First-principles data

r2SCAN+rVV10 predicts that YPS4 [P21/c] has an Y 4d orbital occupancy per atom of 1.7, a P 3p orbital occupancy per atom of 2.8, a S 3p orbital occupancy per atom of 4.5 and a centre of gravity of the occupied S 3p states with respect to the top of the valence band of -2.22 eV.
DFT (r2SCAN) predicts that Sr<sub>3</sub>H<sub>5</sub>Cl [Cmcm, orthorhombic] has a H 1s orbital occupancy per atom of 1.7, a centre of gravity of the occupied H 1s states with respect to the top of the valence band of -1.99 eV, a Cl 3p orbital occupancy per atom of 5.8 and a centre of gravity of the occupied Cl 3p states with respect to the top of the valence band of -4.31 eV.